First-principles data

| Compound | Symmetry | Theory | net magnetic moment μ [μB per atom] |
|---|---|---|---|
| Th3Ni3Sb4 | I-43d | r²SCAN | 0.00 |